Calculated properties

When V3TeSe5 (Cm) is calculated with rMS-RPBEl (remark: doubtful: it includes the strain energy of another functional's geometry), the ΔH_mix relative to VTe2 (C2/m) and VSe2 (C2/m) is -27.65 meV atom⁻¹.
When V3Te4Se2 (Cm) is calculated with DFT (LDA) (remark: doubtful: it includes the strain energy of another functional's geometry), the ΔH_mix relative to VTe2 (C2/m) and VSe2 (C2/m) is 8.377 meV atom⁻¹.